orthorhombic IrSi (iridium monosilicide) (Pnma), vacancy-mediated In diffusion, Si sublattice, paired with V_Si, lattice parameters b < a < c, rich limits at the elemental references or the onset of spontaneous vacancy formation, other compounds not considered / PBEsol on r2SCAN geometries (remark: the same calculation in r2SCAN missed its lab check; an upper bound; diffusion in real samples may be far faster) / Q with thermal equilibrium vacancies (Ir-rich limit): 3.36 eV / Q with thermal equilibrium vacancies (Si-rich limit): 4.81 eV
WSi2 (I4/mmm), Hf migration by the vacancy mechanism, on W's site, paired with a vacancy of W, rich limits set by the pure elements or spontaneous vacancies, ignoring other compounds / RPBE on r2SCAN geometries (remark: the same calculation in r2SCAN missed its lab check; may not be converged with the cell's size; an upper bound; diffusion in real samples may be far faster) / Q with thermal equilibrium vacancies (W-rich limit): 9.19 eV / Q with thermal equilibrium vacancies (Si-rich limit): 8.28 eV
tetragonal Ti<sub>2</sub>CN (I4<sub>1</sub>/amd), vacancy-mediated Os diffusion, ordered alloy, substitutional on the Ti site, paired with a Ti vacancy / PBEsol on r2SCAN geometries (remark: the same calculation in r2SCAN missed its lab check; diffusion in real samples may be far faster) / diffusion activation energy at the equilibrium vacancy concentration, bulk Ti reference: 9.97 eV
tetragonal NbAl<sub>3</sub> (niobium trialuminide) (I4/mmm), vacancy-mediated Fe diffusion, at an Al lattice site with a paired Al vacancy, rich limits bounded by the pure elements or by spontaneously forming vacancies, no competing compounds included / RPBE on r2SCAN geometries (remark: the same calculation in r2SCAN missed its lab check; diffusion in real samples may be far faster) / Q with thermal equilibrium vacancies (Nb-rich limit): 2.61 eV / Q with thermal equilibrium vacancies (Al-rich limit): 3.17 eV
WC (P-6m2), Os migration by the vacancy mechanism, on C's site, paired with a vacancy of C, rich limits set by the pure elements or spontaneous vacancies, ignoring other compounds / r²SCAN (remark: this method missed its lab check; an upper bound; diffusion in real samples may be far faster) / Q with thermal equilibrium vacancies (W-rich limit): 4.77 eV / Q with thermal equilibrium vacancies (C-rich limit): 5.23 eV
cubic RuAl (ruthenium monoaluminide) (Pm-3m), vacancy-mediated K diffusion, at a Ru lattice site with a paired Ru vacancy, rich limits bounded by the pure elements or by spontaneously forming vacancies, no competing compounds included / RPBE on r2SCAN geometries (remark: the same calculation in r2SCAN missed its lab check; may not be converged with the cell's size; an upper bound; diffusion in real samples may be far faster) / Q with thermal equilibrium vacancies (Ru-rich limit): 3.28 eV / Q with thermal equilibrium vacancies (Al-rich limit): 2.01 eV
HfN (Fm-3m), Zr migration by the vacancy mechanism, on Hf's site, paired with a vacancy of Hf, rich limits set by the pure elements or spontaneous vacancies, ignoring other compounds / r²SCAN (remark: this method missed its lab check; diffusion in real samples may be far faster) / Q with thermal equilibrium vacancies (Hf-rich limit): 5.63 eV / Q with thermal equilibrium vacancies (N-rich limit): 4.75 eV
hexagonal Ti<sub>3</sub>SiC<sub>2</sub> (titanium carbosilicide) (P6<sub>3</sub>/mmc), vacancy-mediated Ta diffusion, starting from an Ta_Si–V_Si pair, whose minimum-energy arrangement puts Ta on the Ti sublattice / RPBE on r2SCAN geometries (remark: the same calculation in r2SCAN missed its lab check; diffusion in real samples may be far faster) / diffusion activation energy at the equilibrium vacancy concentration, bulk Si reference: 3.05 eV
trigonal Ta<sub>2</sub>C (ditantalum carbide) (P-3m1), vacancy-mediated Sc diffusion, at a Ta lattice site with a paired Ta vacancy, rich limits bounded by the pure elements or by spontaneously forming vacancies, no competing compounds included / PBEsol on r2SCAN geometries (remark: the same calculation in r2SCAN missed its lab check; diffusion in real samples may be far faster) / Q with thermal equilibrium vacancies (Ta-rich limit): 8.75 eV / Q with thermal equilibrium vacancies (C-rich limit): 7.75 eV
cubic Mo (molybdenum) (Im-3m), vacancy-mediated Y diffusion, substitutional on the Mo site, paired with V_Mo / RPBE on r2SCAN geometries (remark: the same calculation in r2SCAN missed its lab check on differences between solutes) / E<sub>a</sub> for diffusion, equilibrium c<sub>v</sub>: 3.74 eV / extrinsic diffusion activation energy (fixed vacancy concentration): 0.95 eV
MoSi2 (I4/mmm), Ga migration by the vacancy mechanism, on Si's site, paired with a vacancy of Si, rich limits set by the pure elements or spontaneous vacancies, ignoring other compounds / r²SCAN (remark: this method missed its lab check; may not be converged with the cell's size; diffusion in real samples may be far faster) / Q with thermal equilibrium vacancies (Mo-rich limit): 2.49 eV / Q with thermal equilibrium vacancies (Si-rich limit): 3.20 eV
Ti2N (P42/mnm), Ga migration by the vacancy mechanism, on Ti's site, paired with a vacancy of Ti, rich limits set by the pure elements or spontaneous vacancies, ignoring other compounds / PBEsol on r2SCAN geometries (remark: the same calculation in r2SCAN missed its lab check; diffusion in real samples may be far faster) / Q with thermal equilibrium vacancies (Ti-rich limit): 5.99 eV / Q with thermal equilibrium vacancies (N-rich limit): 3.78 eV
Ti2AlN (P63/mmc), Cd migration by the vacancy mechanism, on Al's site, paired with a vacancy of Al / optB86b-vdW on r2SCAN geometries (remark: the same calculation in r2SCAN missed its lab check; diffusion in real samples may be far faster) / diffusion activation energy at the equilibrium vacancy concentration, bulk Al reference: 3.80 eV
cubic AlSc (Pm-3m), vacancy-mediated Ru diffusion, at an Al lattice site with a paired Al vacancy, rich limits bounded by the pure elements or by spontaneously forming vacancies, no competing compounds included / RPBE on r2SCAN geometries (remark: the same calculation in r2SCAN missed its lab check; the whole cell distorts, so it may depend on the cell's size; an upper bound; diffusion in real samples may be far faster) / Q with thermal equilibrium vacancies (Sc-rich limit): 2.80 eV / Q with thermal equilibrium vacancies (Al-rich limit): 3.66 eV
trigonal Nb<sub>2</sub>N (niobium subnitride) (P-31m), vacancy-mediated La diffusion, at a Nb lattice site with a paired Nb vacancy, rich limits bounded by the pure elements or by spontaneously forming vacancies, no competing compounds included / RPBE on r2SCAN geometries (remark: the same calculation in r2SCAN missed its lab check; diffusion in real samples may be far faster) / Q with thermal equilibrium vacancies (Nb-rich limit): 5.34 eV / Q with thermal equilibrium vacancies (N-rich limit): 4.13 eV
TiSi (Pnma), K migration by the vacancy mechanism, on Si's site, paired with a vacancy of Si, axes b < c < a, rich limits set by the pure elements or spontaneous vacancies, ignoring other compounds / optB86b-vdW on r2SCAN geometries (remark: the same calculation in r2SCAN missed its lab check; an upper bound; diffusion in real samples may be far faster) / Q with thermal equilibrium vacancies (Ti-rich limit): 1.97 eV / Q with thermal equilibrium vacancies (Si-rich limit): 3.52 eV
hexagonal AlTi<sub>2</sub>C (P6<sub>3</sub>/mmc), vacancy-mediated Cd diffusion, substitutional on the Al site, paired with V_Al / optB86b-vdW on r2SCAN geometries (remark: the same calculation in r2SCAN missed its lab check; diffusion in real samples may be far faster) / diffusion activation energy at the equilibrium vacancy concentration, bulk Al reference: 3.68 eV
tetragonal Al<sub>3</sub>Ru<sub>2</sub> (I4/mmm), vacancy-mediated La diffusion, at an Al lattice site with a paired Al vacancy, rich limits bounded by the pure elements or by spontaneously forming vacancies, no competing compounds included / PBEsol on r2SCAN geometries (remark: the same calculation in r2SCAN missed its lab check; diffusion in real samples may be far faster) / Q with thermal equilibrium vacancies (Ru-rich limit): 2.97 eV / Q with thermal equilibrium vacancies (Al-rich limit): 4.08 eV
MoC (P-6m2), Fe migration by the vacancy mechanism, on Mo's site, paired with a vacancy of Mo, rich limits set by the pure elements or spontaneous vacancies, ignoring other compounds / PBEsol on r2SCAN geometries (remark: the same calculation in r2SCAN missed its lab check; diffusion in real samples may be far faster) / Q with thermal equilibrium vacancies (Mo-rich limit): 9.37 eV / Q with thermal equilibrium vacancies (C-rich limit): 8.92 eV
cubic TiRu (Pm-3m), vacancy-mediated Re diffusion, at a Ru lattice site with a paired Ru vacancy, rich limits bounded by the pure elements or by spontaneously forming vacancies, no competing compounds included / r²SCAN (remark: this method missed its lab check; diffusion in real samples may be far faster) / Q with thermal equilibrium vacancies (Ru-rich limit): 7.71 eV / Q with thermal equilibrium vacancies (Ti-rich limit): 6.01 eV
cubic HfC (hafnium(IV) carbide) (Fm-3m), vacancy-mediated Zn diffusion, at a C lattice site with a paired C vacancy, rich limits bounded by the pure elements or by spontaneously forming vacancies, no competing compounds included / RPBE on r2SCAN geometries (remark: the same calculation in r2SCAN missed its lab check; diffusion in real samples may be far faster) / Q with thermal equilibrium vacancies (Hf-rich limit): 3.36 eV / Q with thermal equilibrium vacancies (C-rich limit): 4.48 eV
hexagonal ZrB<sub>2</sub> (zirconium boride) (P6/mmm), vacancy-mediated Nb diffusion, at a Zr lattice site with a paired Zr vacancy, rich limits bounded by the pure elements or by spontaneously forming vacancies, no competing compounds included / PBEsol on r2SCAN geometries (remark: the same calculation in r2SCAN missed its lab check; may not be converged with the cell's size; diffusion in real samples may be far faster) / Q with thermal equilibrium vacancies (Zr-rich limit): 12.26 eV / Q with thermal equilibrium vacancies (B-rich limit): 9.02 eV
cubic Al<sub>3</sub>Sc (scandium trialuminide) (Pm-3m), vacancy-mediated Zr diffusion, from Zr_Al plus V_Al, ground-state pair has Zr moved to the Sc sublattice, rich-limit chemical potentials from the elements or vanishing vacancy formation energy, competing compounds neglected / optB86b-vdW on r2SCAN geometries (remark: the same calculation in r2SCAN missed its lab check; an upper bound; diffusion in real samples may be far faster) / Q with thermal equilibrium vacancies (Al-rich limit): 2.40 eV / Q with thermal equilibrium vacancies (Sc-rich limit): 1.76 eV
RhAl (Pm-3m), Na migration by the vacancy mechanism, on Al's site, paired with a vacancy of Al, rich limits set by the pure elements or spontaneous vacancies, ignoring other compounds / RPBE on r2SCAN geometries (remark: the same calculation in r2SCAN missed its lab check; an upper bound; diffusion in real samples may be far faster) / Q with thermal equilibrium vacancies (Rh-rich limit): 2.05 eV / Q with thermal equilibrium vacancies (Al-rich limit): 3.64 eV